We ran r2SCAN on WReB4 (Pmmn) and found that its bulk elastic modulus is 337 GPa.